First-principles data

Calculations on hole transport in trigonal barium orthothiophosphate (P-3m1) with HSE06 + spin-orbit coupling yield a Seebeck coefficient S at T = 300 K and doping concentration 1e+18 cm⁻³ of 518 μV K⁻¹, a Seebeck coefficient S at T = 300 K and doping concentration 1e+19 cm⁻³ of 319 μV K⁻¹, a Seebeck coefficient S at T = 300 K and doping concentration 1e+20 cm⁻³ of 125 μV K⁻¹ and a Seebeck coefficient S at T = 300 K and doping concentration 1e+21 cm⁻³ of 61 μV K⁻¹.
Calculations on electrons as charge carriers in chalcopyrite CdSnSb2 with r2SCAN + spin-orbit coupling (remark: The undoped crystal's own electrons and holes change the coefficient by 10 μV/K or more up to 10¹⁸ per cm³ at 300 K, up to 10¹⁹ at 600 K and up to 10¹⁹ at 900 K, and the second set's often at heavier doping and lower temperature too. Those values hang on the gap, and on giving electrons and holes the same relaxation time. r2SCAN usually makes a gap too narrow) yield a Seebeck coefficient S at T = 300 K and doping concentration 1e+18 cm⁻³ of -91 μV K⁻¹, a Seebeck coefficient S at T = 300 K and doping concentration 1e+19 cm⁻³ of -81 μV K⁻¹ and a Seebeck coefficient S at T = 300 K and doping concentration 1e+20 cm⁻³ of -82 μV K⁻¹.
With HSE06 + spin-orbit coupling, we obtain for electrons as charge carriers in alpha-quartz beryllium fluoride (P3121) a Seebeck coefficient S at T = 300 K and doping concentration 1e+18 cm⁻³ of -437 μV K⁻¹, a Seebeck coefficient S at T = 300 K and doping concentration 1e+19 cm⁻³ of -244 μV K⁻¹ and a Seebeck coefficient S at T = 300 K and doping concentration 1e+20 cm⁻³ of -86 μV K⁻¹.
Calculations on hole transport in monoclinic Na2TiO3 (C2/c) with HSE06 + spin-orbit coupling yield a Seebeck coefficient S at T = 300 K and doping concentration 1e+18 cm⁻³ of 622 μV K⁻¹, a Seebeck coefficient S at T = 300 K and doping concentration 1e+19 cm⁻³ of 426 μV K⁻¹, a Seebeck coefficient S at T = 300 K and doping concentration 1e+20 cm⁻³ of 243 μV K⁻¹ and a Seebeck coefficient S at T = 300 K and doping concentration 1e+21 cm⁻³ of 129 μV K⁻¹.
Calculations on electrons in CaAl2Ge2 (P-3m1) with HSE06 + spin-orbit coupling yield a Seebeck coefficient S at T = 300 K and doping concentration 1e+18 cm⁻³ of -65 μV K⁻¹, a Seebeck coefficient S at T = 300 K and doping concentration 1e+19 cm⁻³ of -71 μV K⁻¹, a Seebeck coefficient S at T = 300 K and doping concentration 1e+20 cm⁻³ of -82 μV K⁻¹ and a Seebeck coefficient S at T = 300 K and doping concentration 1e+21 cm⁻³ of -28 μV K⁻¹.
Calculations on electrons in As2Te2S (R-3m) with r2SCAN + spin-orbit coupling (remark: The undoped crystal's own electrons and holes change the coefficient by 10 μV/K or more up to 10¹⁸ per cm³ at 600 K and up to 10¹⁹ at 900 K, and the second set's often at heavier doping and lower temperature too. Those values hang on the gap, and on giving electrons and holes the same relaxation time. r2SCAN usually makes a gap too narrow. HSE06 gives these bands a gap of 0.81 eV) yield a Seebeck coefficient S at T = 300 K and doping concentration 1e+18 cm⁻³ of -280 μV K⁻¹, a Seebeck coefficient S at T = 300 K and doping concentration 1e+19 cm⁻³ of -139 μV K⁻¹, a Seebeck coefficient S at T = 300 K and doping concentration 1e+20 cm⁻³ of -85 μV K⁻¹ and a Seebeck coefficient S at T = 300 K and doping concentration 1e+21 cm⁻³ of -45 μV K⁻¹.
With r2SCAN + spin-orbit coupling, we obtain for electrons as charge carriers in tetragonal Rb2ScSi4O10F (I4/m) a Seebeck coefficient S at T = 300 K and doping concentration 1e+18 cm⁻³ of -407 μV K⁻¹, a Seebeck coefficient S at T = 300 K and doping concentration 1e+19 cm⁻³ of -216 μV K⁻¹, a Seebeck coefficient S at T = 300 K and doping concentration 1e+20 cm⁻³ of -68 μV K⁻¹ and a Seebeck coefficient S at T = 300 K and doping concentration 1e+21 cm⁻³ of -50 μV K⁻¹.
Calculations on electrons as charge carriers in trigonal Ca2In2S5 (P-3m1) with HSE06 + spin-orbit coupling yield a Seebeck coefficient S at T = 300 K and doping concentration 1e+18 cm⁻³ of -318 μV K⁻¹, a Seebeck coefficient S at T = 300 K and doping concentration 1e+19 cm⁻³ of -142 μV K⁻¹ and a Seebeck coefficient S at T = 300 K and doping concentration 1e+20 cm⁻³ of -37 μV K⁻¹.
With HSE06 + spin-orbit coupling, we obtain for holes in Ca3Al3NbSi2O14 (P321) (remark: The holes are so heavy that they may hop rather than move in bands, which the calculation assumes) a Seebeck coefficient S at T = 300 K and doping concentration 1e+18 cm⁻³ of 747 μV K⁻¹, a Seebeck coefficient S at T = 300 K and doping concentration 1e+19 cm⁻³ of 549 μV K⁻¹, a Seebeck coefficient S at T = 300 K and doping concentration 1e+20 cm⁻³ of 354 μV K⁻¹ and a Seebeck coefficient S at T = 300 K and doping concentration 1e+21 cm⁻³ of 175 μV K⁻¹.
With HSE06 + spin-orbit coupling, we obtain for electrons as charge carriers in trigonal WMo2Se6 (P3m1) a Seebeck coefficient S at T = 300 K and doping concentration 1e+18 cm⁻³ of -588 μV K⁻¹, a Seebeck coefficient S at T = 300 K and doping concentration 1e+19 cm⁻³ of -392 μV K⁻¹, a Seebeck coefficient S at T = 300 K and doping concentration 1e+20 cm⁻³ of -208 μV K⁻¹ and a Seebeck coefficient S at T = 300 K and doping concentration 1e+21 cm⁻³ of -65 μV K⁻¹.
With HSE06 + spin-orbit coupling, we obtain for hole transport in orthorhombic TaSbO4 (Pnna) a Seebeck coefficient S at T = 300 K and doping concentration 1e+18 cm⁻³ of 704 μV K⁻¹, a Seebeck coefficient S at T = 300 K and doping concentration 1e+19 cm⁻³ of 505 μV K⁻¹, a Seebeck coefficient S at T = 300 K and doping concentration 1e+20 cm⁻³ of 306 μV K⁻¹ and a Seebeck coefficient S at T = 300 K and doping concentration 1e+21 cm⁻³ of 109 μV K⁻¹.
Calculations on hole transport in monoclinic ZrGe2O6 (C2/c) with HSE06 + spin-orbit coupling yield a Seebeck coefficient S at T = 300 K and doping concentration 1e+18 cm⁻³ of 704 μV K⁻¹, a Seebeck coefficient S at T = 300 K and doping concentration 1e+19 cm⁻³ of 506 μV K⁻¹, a Seebeck coefficient S at T = 300 K and doping concentration 1e+20 cm⁻³ of 309 μV K⁻¹ and a Seebeck coefficient S at T = 300 K and doping concentration 1e+21 cm⁻³ of 124 μV K⁻¹.
With HSE06 + spin-orbit coupling, we obtain for hole transport in Na3As-type sodium antimonide a Seebeck coefficient S at T = 300 K and doping concentration 1e+18 cm⁻³ of 452 μV K⁻¹, a Seebeck coefficient S at T = 300 K and doping concentration 1e+19 cm⁻³ of 263 μV K⁻¹, a Seebeck coefficient S at T = 300 K and doping concentration 1e+20 cm⁻³ of 126 μV K⁻¹ and a Seebeck coefficient S at T = 300 K and doping concentration 1e+21 cm⁻³ of 56 μV K⁻¹.
Calculations on electrons as charge carriers in hexagonal BaGa4O7 (P63/m) with r2SCAN + spin-orbit coupling yield a Seebeck coefficient S at T = 300 K and doping concentration 1e+18 cm⁻³ of -346 μV K⁻¹, a Seebeck coefficient S at T = 300 K and doping concentration 1e+19 cm⁻³ of -162 μV K⁻¹ and a Seebeck coefficient S at T = 300 K and doping concentration 1e+20 cm⁻³ of -49 μV K⁻¹.
With HSE06 + spin-orbit coupling, we obtain for electrons as charge carriers in hexagonal Ba(BF4)(PF6) (P-62m) a Seebeck coefficient S at T = 300 K and doping concentration 1e+18 cm⁻³ of -432 μV K⁻¹, a Seebeck coefficient S at T = 300 K and doping concentration 1e+19 cm⁻³ of -239 μV K⁻¹ and a Seebeck coefficient S at T = 300 K and doping concentration 1e+20 cm⁻³ of -82 μV K⁻¹.
With HSE06 + spin-orbit coupling, we obtain for hole transport in tetragonal SrPtGe3 (I4mm) a Seebeck coefficient S at T = 300 K and doping concentration 1e+18 cm⁻³ of -2 μV K⁻¹, a Seebeck coefficient S at T = 300 K and doping concentration 1e+19 cm⁻³ of -2 μV K⁻¹, a Seebeck coefficient S at T = 300 K and doping concentration 1e+20 cm⁻³ of -2 μV K⁻¹ and a Seebeck coefficient S at T = 300 K and doping concentration 1e+21 cm⁻³ of -2 μV K⁻¹.
Calculations on electrons as charge carriers in orthorhombic lead cyanamide (Pnma) with r2SCAN + spin-orbit coupling yield a Seebeck coefficient S at T = 300 K and doping concentration 1e+18 cm⁻³ of -494 μV K⁻¹, a Seebeck coefficient S at T = 300 K and doping concentration 1e+19 cm⁻³ of -299 μV K⁻¹, a Seebeck coefficient S at T = 300 K and doping concentration 1e+20 cm⁻³ of -124 μV K⁻¹ and a Seebeck coefficient S at T = 300 K and doping concentration 1e+21 cm⁻³ of -27 μV K⁻¹.
Calculations on electrons as charge carriers in orthorhombic BaSrMgP2 (Cmc21) with HSE06 + spin-orbit coupling yield a Seebeck coefficient S at T = 300 K and doping concentration 1e+18 cm⁻³ of -426 μV K⁻¹, a Seebeck coefficient S at T = 300 K and doping concentration 1e+19 cm⁻³ of -234 μV K⁻¹, a Seebeck coefficient S at T = 300 K and doping concentration 1e+20 cm⁻³ of -90 μV K⁻¹ and a Seebeck coefficient S at T = 300 K and doping concentration 1e+21 cm⁻³ of -42 μV K⁻¹.
Calculations on hole transport in 2H delafossite silver indium oxide with HSE06 + spin-orbit coupling yield a Seebeck coefficient S at T = 300 K and doping concentration 1e+18 cm⁻³ of 781 μV K⁻¹, a Seebeck coefficient S at T = 300 K and doping concentration 1e+19 cm⁻³ of 582 μV K⁻¹, a Seebeck coefficient S at T = 300 K and doping concentration 1e+20 cm⁻³ of 384 μV K⁻¹ and a Seebeck coefficient S at T = 300 K and doping concentration 1e+21 cm⁻³ of 183 μV K⁻¹.
With HSE06 + spin-orbit coupling, we obtain for hole transport in rhombohedral cesium hexafluoroantimonate (R-3) (remark: The holes are so heavy that they may hop rather than move in bands, which the calculation assumes) a Seebeck coefficient S at T = 300 K and doping concentration 1e+18 cm⁻³ of 852 μV K⁻¹, a Seebeck coefficient S at T = 300 K and doping concentration 1e+19 cm⁻³ of 654 μV K⁻¹, a Seebeck coefficient S at T = 300 K and doping concentration 1e+20 cm⁻³ of 456 μV K⁻¹ and a Seebeck coefficient S at T = 300 K and doping concentration 1e+21 cm⁻³ of 256 μV K⁻¹.
With r2SCAN + spin-orbit coupling, we obtain for electrons in Er3AlC (Pm-3m) (remark: The undoped crystal's own electrons and holes change the coefficient by 10 μV/K or more up to 10²⁰ per cm³ at 300 K, up to 10²⁰ at 600 K and up to 10²¹ at 900 K, and the second set's often at heavier doping and lower temperature too. Those values hang on the overlap, and on giving electrons and holes the same relaxation time. r2SCAN can close a real gap. In the DFT code and without spin-orbit coupling, HSE06 gives these bands no gap) a Seebeck coefficient S at T = 300 K and doping concentration 1e+18 cm⁻³ of -34 μV K⁻¹, a Seebeck coefficient S at T = 300 K and doping concentration 1e+19 cm⁻³ of -35 μV K⁻¹, a Seebeck coefficient S at T = 300 K and doping concentration 1e+20 cm⁻³ of -44 μV K⁻¹ and a Seebeck coefficient S at T = 300 K and doping concentration 1e+21 cm⁻³ of -32 μV K⁻¹.
Calculations on electrons as charge carriers in trigonal BaGeTeO6 (P312) with HSE06 + spin-orbit coupling yield a Seebeck coefficient S at T = 300 K and doping concentration 1e+18 cm⁻³ of -400 μV K⁻¹, a Seebeck coefficient S at T = 300 K and doping concentration 1e+19 cm⁻³ of -210 μV K⁻¹ and a Seebeck coefficient S at T = 300 K and doping concentration 1e+20 cm⁻³ of -67 μV K⁻¹.
Calculations on holes in K2MgCl4 (I4/mmm) with HSE06 + spin-orbit coupling yield a Seebeck coefficient S at T = 300 K and doping concentration 1e+18 cm⁻³ of 681 μV K⁻¹, a Seebeck coefficient S at T = 300 K and doping concentration 1e+19 cm⁻³ of 483 μV K⁻¹, a Seebeck coefficient S at T = 300 K and doping concentration 1e+20 cm⁻³ of 288 μV K⁻¹ and a Seebeck coefficient S at T = 300 K and doping concentration 1e+21 cm⁻³ of 125 μV K⁻¹.
Calculations on hole transport in rhombohedral Ba2La2ZnW2O12 (R-3) with HSE06 + spin-orbit coupling yield a Seebeck coefficient S at T = 300 K and doping concentration 1e+18 cm⁻³ of 724 μV K⁻¹, a Seebeck coefficient S at T = 300 K and doping concentration 1e+19 cm⁻³ of 525 μV K⁻¹, a Seebeck coefficient S at T = 300 K and doping concentration 1e+20 cm⁻³ of 328 μV K⁻¹ and a Seebeck coefficient S at T = 300 K and doping concentration 1e+21 cm⁻³ of 138 μV K⁻¹.
With HSE06 + spin-orbit coupling, we obtain for hole transport in orthorhombic Ba2MgAsP (Cmc21) a Seebeck coefficient S at T = 300 K and doping concentration 1e+18 cm⁻³ of 463 μV K⁻¹, a Seebeck coefficient S at T = 300 K and doping concentration 1e+19 cm⁻³ of 272 μV K⁻¹, a Seebeck coefficient S at T = 300 K and doping concentration 1e+20 cm⁻³ of 127 μV K⁻¹ and a Seebeck coefficient S at T = 300 K and doping concentration 1e+21 cm⁻³ of 58 μV K⁻¹.
With r2SCAN + spin-orbit coupling, we obtain for electrons in Mg2AlSbO6 (R3) a Seebeck coefficient S at T = 300 K and doping concentration 1e+18 cm⁻³ of -383 μV K⁻¹, a Seebeck coefficient S at T = 300 K and doping concentration 1e+19 cm⁻³ of -194 μV K⁻¹ and a Seebeck coefficient S at T = 300 K and doping concentration 1e+20 cm⁻³ of -60 μV K⁻¹.
Calculations on electrons as charge carriers in rhombohedral LiSr3TaO6 (R-3c) with HSE06 + spin-orbit coupling yield a Seebeck coefficient S at T = 300 K and doping concentration 1e+18 cm⁻³ of -626 μV K⁻¹, a Seebeck coefficient S at T = 300 K and doping concentration 1e+19 cm⁻³ of -428 μV K⁻¹, a Seebeck coefficient S at T = 300 K and doping concentration 1e+20 cm⁻³ of -238 μV K⁻¹ and a Seebeck coefficient S at T = 300 K and doping concentration 1e+21 cm⁻³ of -85 μV K⁻¹.
With r2SCAN + spin-orbit coupling, we obtain for electrons in TlNbOBr4 (C2) (remark: The undoped crystal's own electrons and holes change the coefficient by 10 μV/K or more up to 10¹⁸ per cm³ at 900 K, and the second set's often at heavier doping and lower temperature too. Those values hang on the gap, and on giving electrons and holes the same relaxation time. r2SCAN usually makes a gap too narrow. HSE06 gives these bands a gap of 1.71 eV) a Seebeck coefficient S at T = 300 K and doping concentration 1e+18 cm⁻³ of -586 μV K⁻¹, a Seebeck coefficient S at T = 300 K and doping concentration 1e+19 cm⁻³ of -388 μV K⁻¹, a Seebeck coefficient S at T = 300 K and doping concentration 1e+20 cm⁻³ of -190 μV K⁻¹ and a Seebeck coefficient S at T = 300 K and doping concentration 1e+21 cm⁻³ of -32 μV K⁻¹.
Calculations on hole transport in orthorhombic yttrium(III) selenide (Fddd) with r2SCAN + spin-orbit coupling yield a Seebeck coefficient S at T = 300 K and doping concentration 1e+18 cm⁻³ of 496 μV K⁻¹, a Seebeck coefficient S at T = 300 K and doping concentration 1e+19 cm⁻³ of 301 μV K⁻¹, a Seebeck coefficient S at T = 300 K and doping concentration 1e+20 cm⁻³ of 128 μV K⁻¹ and a Seebeck coefficient S at T = 300 K and doping concentration 1e+21 cm⁻³ of 28 μV K⁻¹.
With HSE06 + spin-orbit coupling, we obtain for holes in corundum-type Mg4Ta2O9 (P-3c1) a Seebeck coefficient S at T = 300 K and doping concentration 1e+18 cm⁻³ of 644 μV K⁻¹, a Seebeck coefficient S at T = 300 K and doping concentration 1e+19 cm⁻³ of 447 μV K⁻¹, a Seebeck coefficient S at T = 300 K and doping concentration 1e+20 cm⁻³ of 266 μV K⁻¹ and a Seebeck coefficient S at T = 300 K and doping concentration 1e+21 cm⁻³ of 133 μV K⁻¹.
Calculations on hole transport in trigonal terbium oxysulfide (P-3m1) with hybrid DFT (HSE06) yield a Seebeck coefficient S at T = 300 K and doping concentration 1e+18 cm⁻³ of 613 μV K⁻¹, a Seebeck coefficient S at T = 300 K and doping concentration 1e+19 cm⁻³ of 415 μV K⁻¹, a Seebeck coefficient S at T = 300 K and doping concentration 1e+20 cm⁻³ of 221 μV K⁻¹ and a Seebeck coefficient S at T = 300 K and doping concentration 1e+21 cm⁻³ of 61 μV K⁻¹.
With HSE06 + spin-orbit coupling, we obtain for electrons as charge carriers in orthorhombic MgCd2Se2S (Cmc21) a Seebeck coefficient S at T = 300 K and doping concentration 1e+18 cm⁻³ of -274 μV K⁻¹, a Seebeck coefficient S at T = 300 K and doping concentration 1e+19 cm⁻³ of -107 μV K⁻¹ and a Seebeck coefficient S at T = 300 K and doping concentration 1e+20 cm⁻³ of -28 μV K⁻¹.